Calculated properties

Q: What does harmonic transition-state theory on optB88-vdW//rev-vdW-DF2 give for the reaction SiH3Cl* → SiH2Cl* + H* on Si-terminated Mo3Si(110) precovered with 17.0 O per nm² (1.35 nm² cell) (remark: the same calculation in rev-vdW-DF2 missed its lab check on clean surfaces' barriers; the layer has a lower arrangement that the search missed; the surface itself rearranges; counts from the reactant's rearranged layer; the top may be too high, as its layer is in a higher form than the reactant's; the search may have missed a lower arrangement of the layer; may include a further rebuilding of the surface; only an estimate, as no saddle converged)?
A: The log10 of the probability of reaction per impinging gas molecule at 300 °C, provided the layer does not block it is -38.6.

Q: What does harmonic transition-state theory on RPBE//rev-vdW-DF2 give for the reaction Ni(CH2CHCH2)(Cp)* → Ni(CH2CHCH)(Cp)* + H* on Al/Ni-terminated NiAl(110) precovered with 5.3 CH3 per nm² (lateral cell area: 0.94 nm²) (remark: may be too fast, as any rise to the separated fragments isn't counted)?
A: The log10 of the probability of reaction per impinging gas molecule at 300 °C, provided the layer does not block it is -21.2.

Task: estimate the harmonic transition-state theory on RPBE//rev-vdW-DF2 result for the reaction Ti(N(CH3)2)3(Cp)* → Ti(N(CH3)2)3* + (Cp)* on Si-terminated C54-TiSi2(111) precovered with 8.8 Cl per nm² (1.82 nm² cell) (remark: the surface itself rearranges; counts from the reactant's rearranged layer; may include a further rebuilding of the surface; a lower path may have been missed; may be too fast, as any rise to the separated fragments isn't counted).
Answer: log10 of the probability of reaction per impinging gas molecule at 300 °C, provided the layer does not block it -25.7

Q: What does harmonic transition-state theory on RPBE//rev-vdW-DF2 give for CH3OH(ad) → CH2OH(ad) + H(ad) on EtCp/Ru(10-15) (EtCp precoverage 1.8 × 10¹⁴ cm⁻²) (lateral cell area: 1.69 nm²) (remark: any barrier to entering the layer is left out)?
A: The log10 of the probability of reaction per impinging gas molecule at 300 °C, provided the layer does not block it is -9.5.

Task: estimate the harmonic transition-state theory on RPBE//rev-vdW-DF2 result for the SiH(CH3)3* → Si(CH3)3* + H* step on an Ir(111) slab with 2.5 Me-amd per nm² already adsorbed (1.61 nm² cell, Me-amd: N,N'-dimethylacetamidinate) (remark: the path may rise further; only an estimate, as no saddle converged; may be too fast, as any rise to the separated fragments isn't counted).
Answer: log10 of the probability of reaction per impinging gas molecule at 300 °C, provided the layer does not block it -9.0

Q: What does harmonic transition-state theory on r²SCAN+rVV10//rev-vdW-DF2 give for MoOF4* → MoOF3* + F* on Mo(110) already carrying 10.7 × 10¹⁴ O adatoms/cm² (lateral cell area: 1.12 nm²) (remark: the same calculation in rev-vdW-DF2 missed its lab check on clean surfaces' barriers; the layer has a lower arrangement that the search missed; the layer rearranges into a higher form than its reference, and a lower one may exist)?
A: The log10 of the probability of reaction per impinging gas molecule at 300 °C, provided the layer does not block it is 0.0.

Task: estimate the harmonic transition-state theory on r²SCAN+rVV10//rev-vdW-DF2 result for dissociation of adsorbed Si3H8 into adsorbed SiH3SiHSiH3 and adsorbed H on Ni-terminated δ-Ni2Si(100), axes ordered b < a < c, at a CH2CHCH2 precoverage of 2.9 nm⁻² (lateral cell area: 1.05 nm²) (remark: the same calculation in rev-vdW-DF2 missed its lab check on clean surfaces' barriers; the layer rearranges into a higher form than its reference, and a lower one may exist).
Answer: log10 of the probability of reaction per impinging gas molecule at 300 °C, provided the layer does not block it 0.0

Q: What does harmonic transition-state theory on RPBE//rev-vdW-DF2 give for the reaction SiH2I2* → SiHI2* + H* on Ni/Si-terminated NiSi(111) precovered with 5.2 I per nm² (1.16 nm² cell) (remark: the layer rearranges into a higher form than its reference, and a lower one may exist)?
A: The log10 of the probability of reaction per impinging gas molecule at 300 °C, provided the layer does not block it is -22.1.